Computed values

1. C2F6/α-cristobalite SiO2(101), single-silanol density 4.9 nm⁻², coverage 0.61 per nm², intact: RPBE-D3//r2SCAN+rVV10 (remark: the same calculation in r2SCAN+rVV10 missed its lab check) binding energy to the surface (negative if bound) -0.15 eV